DFT results

| compound | system | theory | remark | result |
|---|---|---|---|---|
| H loss from Mo(N(CH<sub>3</sub>)<sub>2</sub>)4* to give Mo(CH<sub>3</sub>NCH<sub>2</sub>)(N(CH<sub>3</sub>)<sub>2</sub>)3* and H* on Mo(110) in the presence of 11.4 Si adatoms per nm² | slab area 1.75 × 10⁻¹⁴ cm² per cell | harmonic transition-state theory on r2SCAN+rVV10//rev-vdW-DF2 | the same calculation in rev-vdW-DF2 missed its lab check on clean surfaces' barriers; may be too fast, as any rise to the separated fragments isn't counted | log10 of the reaction probability per gas-surface collision at 300 °C 0.0 |
| reaction Rh(cod)(Cp)* → Rh(cyclo[CCHCHCHCH])(cod)* + H* on Rh(111) precovered with 5.1 O per nm² | 1.57 nm² cell, cod: 1,5-cyclooctadiene | harmonic transition-state theory on RPBE//rev-vdW-DF2 | the barrier may be too high, as the path starts above the reactants' lowest state; any barrier to entering the layer is left out; may be too fast, as any rise to the separated fragments isn't counted | log10 of the reactive uptake coefficient at 300 °C, excluding site blocking by the layer -13.5 |
| reaction Ru(C6H6)(chd)* → Ru(C6H6)* + chd* on Ru(0001) precovered with 7.5 O per nm² | 1.59 nm² cell, chd: 1,3-cyclohexadiene | harmonic transition-state theory on RPBE//rev-vdW-DF2 | may be too fast, as any rise to the separated fragments isn't counted | log10 of the reactive uptake coefficient at 300 °C, excluding site blocking by the layer -43.0 |
| reaction AlH(CH3)2* → Al(CH3)2* + H* on Al-terminated θ-CuAl2(001) precovered with 6.8 CH3 per nm² | slab area 1.46 × 10⁻¹⁴ cm² per cell | harmonic transition-state theory on optB88-vdW//rev-vdW-DF2 | the same calculation in rev-vdW-DF2 missed its lab check on clean surfaces' barriers; the barrier may be too high, as the path starts above the reactants' lowest state; the surface itself rearranges; the layer rearranges into a higher form than its reference, and a lower one may exist | log10 of the reactive uptake coefficient at 300 °C, excluding site blocking by the layer -4.6 |
| the reaction Al(CH3CH(CH2)CH3)3* → Al(CH3CH(CH2)CH3)2* + CH3CH(CH2)CH3* on Al/Ni-terminated NiAl(110) precovered with 3.0 (Cp) per nm² | 1.64 nm² cell | harmonic transition-state theory on rev-vdW-DF2 | this method missed its lab check on clean surfaces' barriers; the barrier may be too high, as the path starts above the reactants' lowest state; the saddle has no imaginary mode on a rigid slab; may be too fast, as any rise to the separated fragments isn't counted | log10 of the reactive uptake coefficient at 300 °C, excluding site blocking by the layer -15.5 |
| *CH<sub>3</sub>OH → *CH<sub>3</sub>O + *H on Ir(111) predosed with fluorine to 13.6 atoms nm⁻² | slab area 1.03 × 10⁻¹⁴ cm² per cell | harmonic transition-state theory on RPBE//rev-vdW-DF2 | any barrier to entering the layer is left out | log10 of the reactive uptake coefficient at 300 °C, excluding site blocking by the layer -10.2 |
| the reaction SiI2* → SiI* + I* on Si-terminated tetragonal MoSi2(112) | - | harmonic transition-state theory on optB88-vdW//rev-vdW-DF2 | the same calculation in rev-vdW-DF2 missed its lab check on barriers | log10 of the reaction probability per gas-surface collision at 300 °C 0.0 |
| AlH(CH<sub>3</sub>)<sub>2</sub>* → AlH(CH<sub>3</sub>)* + CH<sub>3</sub>* on Al/Ir-terminated IrAl(110) | - | harmonic transition-state theory on r2SCAN+rVV10//rev-vdW-DF2 | the same calculation in rev-vdW-DF2 missed its lab check on barriers; it probably has a faster way to split | log10 of the reaction probability per gas-surface collision at 300 °C 0.0 |
| the reaction SiH2Cl2* → SiHCl2* + H* on Si-terminated C54-TiSi2(111) precovered with 10.3 Cl per nm² | 1.36 nm² cell | harmonic transition-state theory on r2SCAN+rVV10//rev-vdW-DF2 | the same calculation in rev-vdW-DF2 missed its lab check on clean surfaces' barriers; the layer has a lower arrangement that the search missed; the surface itself rearranges; counts from the reactant's rearranged layer; the top may be too high, as its layer is in a higher form than the reactant's; may include a further rebuilding of the surface | log10 of the reactive uptake coefficient at 300 °C, excluding site blocking by the layer -15.2 |